Computed values

compound  system  theory  remark  r(Hf–F) for the newly formed bond, product [Å]  r(O–H) for the newly formed bond, product [Å]
fluorinated m-HfO2(-111) with 18.3 F/nm²  etch step *HfF4 + *O + HF(g) + HF(g) → *HfF4-F + *O-H + HF(g) (HF splitting its H-F bond over HfF4 and O, with a second HF as the proton's relay), Hf site with initial d(Hf–O) = 1.96, 1.98, 2.22 Å and d(Hf–F) = 2.01, 2.05, 2.14, 2.34 Å, 1.31 nm² supercell  r²SCAN+rVV10  the surface is metastable, as it has a lower form  1.96  1.00